Formula  Case  Method  Remark  Initial-state contribution to the O 1s binding energy shift from the average over O atoms in the defect-free film [eV]  Initial-state oxygen 1s core-electron binding energy minus that of the same atom without the defect [eV]
amorphous InGaZnO4  O atom (bonded to 1 In and 2 Ga; 3.85 Å from the defect) at interstitial H (charge -1; as a hydroxyl; nearest metals Ga at 2.7 Å, In at 2.8 Å, In at 2.8 Å, Zn at 2.9 Å and In at 2.9 Å)  r²SCAN  not checked against measurements; a learned potential made the glass; it may ionize in a larger cell; metals trap two of the electrons, and in HSE06 such forms are almost never as stable as charge +1; without the cell's charged background, about 0.2 eV higher per unit of positive charge; with the core hole its sign may differ  0.47  0.03